Calculated properties

formula & case & functional & remark & result \\
\hline
W(110) (clean surface) & HfCl4 adsorbed on a full inhibitor layer of butylsilane (bound by SiH3(nBu) → SiC4H11* + ½ H2; 4.7 per nm²), 1.48 nm² periodic slab, gas held at 10 Pa & transition-state theory on rev-vdW-DF2//r2SCAN+rVV10 & not checked against measurements; with estimated vibrations & log10 of the equilibrium fractional coverage by the intact molecule at 250 °C, ignoring reactions -10.5 \\
Co(0001) (clean surface) & reaction Ru(EtCp)2 → Ru(EtCp)* + EtCp* (Ru(EtCp)2 = bis(ethylcyclopentadienyl)ruthenium) at a full inhibitor layer of trimethoxy(propyl)silane (bound by Si(nPr)(OMe)3 → SiC6H15O3* + ½ H2; 1.4 per nm²), 1.47 nm² periodic slab model & rev-vdW-DF2//r2SCAN+rVV10 & not checked against measurements & adsorbed-product state energy with respect to the isolated reactants -0.25 eV \\
Ru(0001) (clean surface) & reaction HfCp(NMe2)3 → Hf(C5H5)(NMe2)2* + NMe2* (HfCp(NMe2)3 = (cyclopentadienyl)tris(dimethylamido)hafnium) at a full inhibitor layer of (dimethylamino)dimethyl(octyl)silane (bound by SiMe2(nOct)(NMe2) → SiC12H28N* + ½ H2; 1.9 per nm²), less one molecule per cell,, 1.57 nm² periodic slab model & r2SCAN+rVV10 & the inhibitors move aside, over an unknown barrier; the reference layer relaxed to a lower form & TS bond length of the reacting Hf–N pair 3.03 Å; TS bond length of the reacting N–Ru pair 2.12 Å \\
amorphous SiO2 with 4.1 OH per 100 Å² of surface & HfCl4 adsorbed on a full inhibitor layer of benzoic acid (bound by PhCOOH + OH* → C7H5O2* + H2O; 3.4 per nm²), less one molecule per cell,, 1.45 nm² periodic slab, gas held at 10 Pa & transition-state theory on rev-vdW-DF2//r2SCAN+rVV10 & not checked against measurements; one patch of a glass that a learned potential made; the slab has a lower form; with estimated vibrations & log10 of the equilibrium fractional coverage by the intact molecule at 250 °C, ignoring reactions -1.4 \\
Si(100)-(2×1), with one NH2 and one H on each dimer, and every NH2 on the same side of the row & reaction N-H* + Hf(MeCp)2Me(OMe) → N-Hf(MeCp)2(OMe)* + CH4 (Hf(MeCp)2Me(OMe) = methoxo(methyl)bis(methylcyclopentadienyl)hafnium), 1.18 nm² cell, gas at 10 Pa & transition-state theory on HSE06-D3(BJ)//r2SCAN+rVV10 & r2SCAN+rVV10 missed its lab check on sticking probabilities; crowded by its periodic images & lg(r_net / s⁻¹) per site, competing pathways excluded, T = 150 °C -6.5; lg(r_net / s⁻¹) per site, competing pathways excluded, T = 250 °C -6.1; lg(r_net / s⁻¹) per site, competing pathways excluded, T = 350 °C -5.7; lg(r_net / s⁻¹) per site, competing pathways excluded, T = 450 °C -5.5 \\
amorphous HfO2 with 6.7 OH per 100 Å² of surface & reaction [C3H3N2]H* + HfCl4 → [C3H3N2]HfCl3* + HCl at a full inhibitor layer of imidazole (bound by imidazole + OH* → C3H3N2* + H2O; 3.3 per nm²), 1.19 nm² periodic slab model & optB88-vdW//r2SCAN+rVV10 & not checked against measurements; one patch of a glass that a learned potential made & ΔE_rxn (separated reactants → separated products) -0.65 eV \\
Si(110), with one H on each top Si atom versus amorphous SiO2 with 4.1 OH per nm² & initial uptake of HfCl4 with no inhibitor, precursor at 10 Pa & transition-state theory on rev-vdW-DF2//r2SCAN+rVV10 (no better than guessing on published processes) & this method missed its lab check on sticking probabilities; first steps on ideal surfaces, not a film's selectivity; one patch of a glass that a learned potential made; the limits are for a further step that takes 1 s or no time; the slab has a lower form; this approach missed its lab check on selectivity & lower limit of log10 of the uptake rate on H-terminated Si(110) over that on SiO2 at 150 °C -25.7; lower limit of log10 of the uptake rate on H-terminated Si(110) over that on SiO2 at 250 °C -21.2; lower limit of log10 of the uptake rate on H-terminated Si(110) over that on SiO2 at 350 °C -17.8; upper bound on log10 of the ratio of the uptake rate on H-terminated Si(110) to that on SiO2 at 150 °C -16.9; upper bound on log10 of the ratio of the uptake rate on H-terminated Si(110) to that on SiO2 at 250 °C -14.1; upper bound on log10 of the ratio of the uptake rate on H-terminated Si(110) to that on SiO2 at 350 °C -11.8 \\
a-Al2O3 surface covered with fluorine at 7.2 atoms/nm² & reaction F* + MoCl5 → Cl* + MoFCl4, 1.11 nm² periodic slab model & r2SCAN+rVV10 & this method missed its lab check on barriers; includes a rearrangement of the surface; one patch of a glass that a learned potential made; other bonds change too; the adsorbed molecule has a nearly broken bond; the slab has a lower form & activation energy from the adsorbed state 0.33 eV \\
TiN(111) covered by a complete O layer continuing the N sublattice, with H on one third of the O atoms & reaction O-H* + Hf(MeCp)2Me(OMe) → O-Hf(MeCp)2(OMe)* + CH4 (Hf(MeCp)2Me(OMe) = methoxo(methyl)bis(methylcyclopentadienyl)hafnium), 1.62 nm² periodic slab model & rev-vdW-DF2//r2SCAN+rVV10 & not checked against measurements & adsorbed-product state energy with respect to the isolated reactants -1.79 eV; ΔE_rxn (separated reactants → separated products) -1.58 eV; gaseous product desorption energy 0.21 eV \\
Cu(111) (clean surface) & reaction [C4H9S]* + CoCp(CO)2 → [C4H9S]Co(C5H5)(CO)* + CO (CoCp(CO)2 = dicarbonyl(cyclopentadienyl)cobalt) at a full inhibitor layer of butanethiol (bound by BuSH → C4H9S* + ½ H2; 6.1 per nm²), less one molecule per cell,, 1.48 nm² periodic slab, gas held at 10 Pa & transition-state theory on rev-vdW-DF2//r2SCAN+rVV10 & not checked against measurements; the top may be a constrained point on the way into the layer; with estimated vibrations & lg(r_net / s⁻¹) per site, competing pathways excluded, T = 150 °C -22.8; lg(r_net / s⁻¹) per site, competing pathways excluded, T = 250 °C -18.6; lg(r_net / s⁻¹) per site, competing pathways excluded, T = 350 °C -15.7 \\
bare C54-TiSi2(001) & reaction MoCl5 → MoCl4* + Cl* at a full inhibitor layer of bis(dimethylamino)dimethylsilane (bound by SiMe2(NMe2)2 → SiC4H12N* + C2H6N*; 1.3 per nm²), 1.57 nm² cell, gas at 10 Pa & transition-state theory on r2SCAN+rVV10 & not checked against measurements; from a constrained structure, not a true saddle; the inhibitors move aside, over an unknown barrier; the slab has a lower form; with estimated vibrations & Arrhenius activation energy referenced to the adsorbed state at 400 °C 0.26 eV; log10 of the prefactor of the reaction from the adsorbed state in s⁻¹ at 400 °C 13.2; log10 of the first-order rate constant for reaction of the adsorbed species, in s⁻¹, at 400 °C 11.2; log10 of the gross forward rate per site in s⁻¹ at 400 °C, not corrected for the reverse reaction 4.1 \\
bare Mo(110) & reaction InCp → In* + C5H5* (InCp = (cyclopentadienyl)indium) at a full inhibitor layer of (dimethylamino)trimethylsilane (bound by SiMe3(NMe2) → SiC5H14N* + ½ H2; 2.0 per nm²), less one molecule per cell,, 1.54 nm² cell, gas at 10 Pa & transition-state theory on optB88-vdW//r2SCAN+rVV10 & not checked against measurements; with estimated vibrations & lg(r_net / s⁻¹) per site, competing pathways excluded, T = 150 °C 4.2; lg(r_net / s⁻¹) per site, competing pathways excluded, T = 250 °C 4.0; lg(r_net / s⁻¹) per site, competing pathways excluded, T = 350 °C 3.5 \\